DFT results

formula  symmetry  system  functional  work function [eV]
FeIr2Rh  I4/mmm  (100) surface, 3.8 Å film  TM  5.12
NbWMo₄  Cmm2  (100) slab, 6.3-Å-thick slab  r2SCAN+SOC  3.87
ZnIn₈  -  (100) film, ~10 Å thick ({110} of the parent cubic lattice), outermost In replaced by Mg  GGA-PBEsol  3.73
MoAs  P-6m2  (11-20) surface, 6.6 Å film  LDA  4.81